Simulation summary

| formula | space group | functional | result |
|---|---|---|---|
| In3 S2 Sb1 Se1 | Pmm2, orthorhombic | HSE06 | calculated Eg^dir 0.93 eV |
| Br2 Ce1 I1 | Cmcm, orthorhombic | r²SCAN+U | compression modulus 15 GPa |
| B3 Ca2 H13 | Pm, monoclinic | r2SCAN | average volume per atom 9.3 Å³ per atom |
| NaSr2LaTe4 | Cmmm | r2SCAN | formation energy -1.82 eV/atom |